{"formula": "Fe7Ru", "sg": "Fm-3m", "xc": "rVV10", "net magnetic moment μ [μB per atom]": 2.1}